First-principles data

compound; system; method; remark; result
oxygen vacancy near the a-HfO₂/a-Al₂O₃ interface; mixed Al/Hf coordination (1 Al, 2 Hf), 0.9 Å inside a-HfO₂ from interface 1; TASK; "one site in one model; a metastable level in HSE06; a nearby site is lower; a lower state of another sort isn't counted; the same calculation in HSE06 missed its lab check"; E_t − E_v (+1/0), a-HfO₂ 2.75 eV
near-interfacial V_O defect with one N atom added, a-HfO₂ on a-SiO₂; in the amorphous HfO₂, 0.3 Å away from interface 1; HISS; "one site in one model; the same calculation in HSE06 missed its lab check"; "E_t − E_v (+2/+1), a-HfO₂ 1.45 eV; E_t − E_v (+1/-1), a-HfO₂ 2.14 eV"